Calculated properties

[r2SCAN] As₂NbTa in Pc: Hill shear modulus = 100.4 GPa, aggregate Young's modulus Y (VRH) = 254.1 GPa, frequency of the highest optical mode at Γ in the computed cell = 285.2 cm-1, NbAs–TaAs mixing energy (I41md endmembers as reference) = -2.168 meV atom⁻¹, Poisson's ratio (Voigt–Reuss–Hill average) = 0.265, longitudinal acoustic velocity (polycrystalline average) = 5.587 km/s
[MACE-MPA-0 (machine-learned potential)] Cu₇Pd in Fm3̄m: Hill shear modulus = 51.59 GPa, aggregate Young's modulus Y (VRH) = 137.5 GPa, elastic constant C11 = 171.6 GPa, elastic constant C12 = 119.2 GPa, elastic constant C44 = 80.98 GPa, Poisson's ratio (Voigt–Reuss–Hill average) = 0.332